Calculated properties

Task: estimate the r²SCAN+rVV10 result for a freestanding HfO2 membrane with (011) faces and 12 cation layers, derived from the polar oIII polymorph (Pca2_1) (c-axis polarization, per 37 Å² cell: 1 extra OH⁻ on the positive side, 1 extra H⁺ on the negative side) (remark: not checked against measurements; sensitive to the arrangement of H; the k-mesh can miss a band edge).
Answer: bulk-based EA of the positively polarized surface 2.57 eV and electron affinity from the bulk CBM at the negative polar surface 1.08 eV

Q: What does harmonic transition-state theory on rev-vdW-DF2 give for BF* → B* + F* on W(110) (remark: this method missed its lab check on barriers)?
A: The log₁₀ of the forward rate constant kf (s⁻¹) at 200 °C is -1.9, the log₁₀ of the forward rate constant kf (s⁻¹) at 300 °C is 0.6, the log₁₀ of the forward rate constant kf (s⁻¹) at 400 °C is 2.3 and the log10 kb (s⁻¹ per site, unit coverages) at 300 °C is 4.5.

Task: estimate the DFT (r2SCAN) result for an O atom (bonded to 2 In and 1 Zn; 3.90 Å from the defect) at an O vacancy (charge 0; the missing O was bonded to 2 In and 1 Ga; nearest metals In at 1.7 Å, Ga at 1.7 Å, In at 1.8 Å, Zn at 3.4 Å and In at 3.8 Å) in InGaZnO4 (amorphous, low density, 4.75 g/cm³) (remark: such values missed their lab check; a learned potential made the glass; the sign means little, as η is near 1).
Answer: C_Q(¹⁷O) -3.33 MHz and asymmetry parameter η of the electric field gradient tensor 0.92

Q: What does scalar-relativistic CCSD(T) give for an isolated system of one neutral sodium atom and one neutral tin atom (lowest state found, head-on (180° c.m. scattering), c.m. energies) (remark: not checked against measurements)?
A: The apsis of the collision at 1 eV is 2.062 Å, the apsis of the collision at 3 eV is 1.873 Å, the apsis of the collision at 10 eV is 1.563 Å, the apsis of the collision at 30 eV is 1.271 Å, the apsis of the collision at 100 eV is 0.995 Å and the apsis of the collision at 300 eV is 0.749 Å.